Task: estimate the r²SCAN ΔSCF on r²SCAN+rVV10 geometries result for a Zr atom (in C9H17N2Zr; bonded to 2 N and 5 C, and to Si of the surface) of the adsorbed product of the step Si-H* + ZrCp(NMe2)3 → Si-Zr(C5H5)(NMe2)2* + HNMe2 on H–Si(100)(2×1) with one Si–H bond per dimer atom (coverage 0.85 × 10¹⁴ cm⁻²) (remark: its lab check passed, but had no case like this; its calibration, in a metal, may not carry over; the product may have lower forms; less sure for a transition metal in a compound).
Answer: Zr 3d5/2 core ionization energy (relative to the vacuum level of the surface with no adsorbate, calibrated using one experimental peak) 185.25 eV

Task: estimate the HSE06 ΔSCF on r²SCAN+rVV10 geometries result for a surface Zr atom (bonded to 6 O, and to O of the adsorbate; 1.1 Å below the adsorbate-free surface's top heavy atom) beside reacted SOCl2 (split into ClOS (on O and Zr) and Cl (on Zr)) on bare monoclinic ZrO2(-111) (coverage 0.75 per nm²) (remark: its lab check passed, but had no case like this; its calibration, in a metal, may not carry over; other products may be lower; less sure for a transition metal in a compound).
Answer: Zr 3d5/2 core ionization energy (relative to the vacuum level of the surface with no adsorbate, calibrated using one experimental peak) 186.99 eV

Q: What does r²SCAN ΔSCF on r²SCAN+rVV10 geometries give for a Zr atom (in C6H16N2Zr; bonded to 2 N, and to 2 O of the surface) of the adsorbed product of the step O-H* + O-Zr(NEtMe)3* → (O)2Zr(NEtMe)2* + HNEtMe (earlier: Zr(NEtMe)4 binds at O-H and loses NEtMe as HNEtMe) on a-SiO$_2$ functionalized with OH at 4.1 groups/nm² (coverage 0.69 × 10¹⁴ cm⁻²) (remark: its lab check passed, but had no case like this; one small patch, and a learned potential made the glass; the surface is metastable, as it has a lower form; its calibration, in a metal, may not carry over; the product may have lower forms; less sure for a transition metal in a compound)?
A: The Zr 3d5/2 core ionization energy (relative to the vacuum level of the surface with no adsorbate, calibrated using one experimental peak) is 186.67 eV.

Q: What does HSE06 ΔSCF on r²SCAN+rVV10 geometries give for a Zr atom (in C6H18N3Zr; bonded to 3 N, and to 2 Ge of the surface) of the adsorbed product of the step Zr(NMe2)4 → Zr(NMe2)3* + NMe2* on bare (100)-oriented germanium surface with asymmetric dimers in a primitive (2×2) pattern (coverage 0.78 × 10¹⁴ cm⁻²) (remark: its lab check passed, but had no case like this; its calibration, in a metal, may not carry over; the product may have lower forms; less sure, as electrons probably drifted into a level that the hole pulls down; less sure for a transition metal in a compound)?
A: The Zr 3d5/2 core ionization energy (relative to the vacuum level of the surface with no adsorbate, calibrated using one experimental peak) is 185.29 eV.